* Nb₂W₂Mo [I4/mmm], +3% (001) biaxial strain: LDA calculated VBM–CBM gap 0.00 eV